α-cristobalite SiO₂(101) with 4.9 Q³ silanols/nm², I atom (bonded to Zr; one of 4 alike) of intact adsorbed ZrI4, coverage 0.61 × 10¹⁴ cm⁻²; r2SCAN+rVV10; length of the I–Zr bond 2.71 Å; Δz above the uppermost heavy atom of the adsorbate-free surface 1.9 Å